formula; theory; remark; result
Σ43 (761)[-111] symmetric tilt grain boundary in fcc Ir; GGA-PBEsol; "the same calculation in r2SCAN missed its lab check; may depend on the cell's size"; grain boundary energy 1.814 J/m²
Σ19 [11̄0] symmetric tilt boundary on (116) planes in face-centered cubic Cu; GGA-PBEsol; "the same calculation in r2SCAN missed its lab check; a lower structure may exist; may depend on the cell's size"; grain boundary energy 0.786 J/m²
asymmetric 46.8° grain boundary (1 -12 8)/(14 -3 2) (Σ19) in bcc Mo; RPBE; not checked against measurements; grain boundary energy 2.06 J/m²
Σ77 (645)[11-2] symmetric tilt grain boundary in bcc W; RPBE; the same calculation in r2SCAN missed its lab check; grain boundary energy 2.414 J/m²
the Σ17 (410)[001] symmetric tilt grain boundary in CsCl-type NiAl; GGA-PBEsol; not checked against measurements; grain boundary energy 1.155 J/m²
Σ9 (221)[1-10] symmetric tilt grain boundary in fluorite CoSi2; GGA-PBEsol; "not checked against measurements; may include another fault beside the boundary; a lower structure may exist"; grain boundary energy 0.947 J/m²
Σ19 (532)[-111] symmetric tilt grain boundary in fcc Al; r²SCAN; this method missed its lab check; "grain boundary energy 0.654 J/m²; excess volume per area 0.45 Å"